Computed values

| crystal | space group | system | functional | remark | result |
|---|---|---|---|---|---|
| 2H-WSe2 | P63/mmc | O on Se's site, 2H polytype, at the measured lattice, charge 0, atom: Se with 3 W at 2.52 to 2.53 Å, 4.2 Å from the defect | HSE06 ΔSCF on r²SCAN geometries | such values missed their lab check, which had only other elements | core-level Se 3d binding-energy shift (relative to the perfect crystal) 0.07 eV |
| diamond cubic silicon | - | (Se_{Si}–O_{i}) defect complex, charge +2, atom: Se with 4 Si at 2.43 to 2.53 Å and 1 O at 2.92 Å, part of the defect | r²SCAN ΔSCF | such values missed their lab check, which had only other elements; one k-point can split like atoms by about 0.3 eV; less sure, as charge may have moved towards the hole | core-level Se 3d binding-energy shift (relative to Se on Si's site at charge 0) 1.26 eV; final-state (screening) part of the Se 3d shift (relative to Se on Si's site at charge 0) 0.16 eV |